Simulation summary

With HSE06, we obtain for HfNiP [P6̄m2] ((0001) biaxial strain, ε_∥ = +2.4%, ε_⊥ = 0) a calculated bandgap energy of 0.0 eV.
Calculations on CuLiS [P6₃/mmc] with vdW-DF-cx (remark: without LO-TO splitting) yield an ω_max(Γ) of 413 cm-1.